First-principles data

tantalum(IV) selenide (Pnma, No. 62) / PBE / total magnetic moment per atom 0.00 μB/atom
Na2Mn5Ge2O10 (C2) / PBE0 / bandgap calculated with the PBE0 hybrid functional 2.62 eV
KNi4S4 (I4/m, No. 87) / r2SCAN / atomic volume 16.5 Å³ per atom
Zn(NO3)2·2H2O (P21/c, No. 14) / r2SCAN+rVV10 / heat of formation -0.83 eV atom⁻¹ [experimental value: formation enthalpy -264.94 kcal/mol for Zn(NO3)2(H2O)2 (298 K)]
MnSe2O5 (Fdd2, No. 43) / r2SCAN+U / heat of formation -1.13 eV atom⁻¹
KPd2Sb2 (I4/mmm) / r2SCAN / mass density 6.69 g cm⁻³ / cohesive energy (E_coh) 3.33 eV atom⁻¹ / electronic DOS g(E_F) 0.50 per eV per atom
ZnAl2Te4 (I-4) / HSEsol / calculated E_g 2.37 eV
hexagonal zirconium(II) oxide / PBE / incompressibility 196 GPa
CsMo2O2(PO4)(P2O7) (P21, No. 4) / r2SCAN+U / mass density 3.47 g cm⁻³ / ΔE vs. competing phases -4 meV per atom
Na2Zn(C2O4)2 (P-1) / HSE06 / atomic volume 13.5 Å³ per atom
Li6Mg7Ge2As4 (P3m1, No. 156) / r2SCAN / mass density 2.99 g cm⁻³ / ΔE vs. competing phases 15 meV per atom / cohesive energy (E_coh) 2.83 eV atom⁻¹
Ti5Bi3 (P63/mcm, No. 193) / PBEsol / atomic volume 19.9 Å³ per atom